DFT results

Formula  Functional  Remark  Adatom binding energy relative to the free atom (negative = bound) [eV]
Ru adatom on Ru(1 ML)/W(110), pseudomorphic  r²SCAN+rVV10  this method missed its lab check on metal adatoms; the slab's magnetism may be an artefact; the clean slab's structure differs between functionals; the added element's arrangement is assumed  -7.777